compound & theory & remark & result \\
\hline
C2/m Ni$_{3}$Sn$_{4}$ (001) on a P$\bar{4}$m2 InGaAs$_{2}$ (100) [zincblende (110)] substrate & r2SCAN+rVV10 & this method failed a lab check: work of separation & separation work 1.20 J/m² \\
P6$_{3}$/mmc Hf (0001)/F$\bar{4}$3m ZnS (110) & r2SCAN+rVV10 with HSE06 band edges & this method failed a lab check: a barrier's change between two metals on one substrate & n-SBH 0.774 eV; p-SBH 2.63 eV \\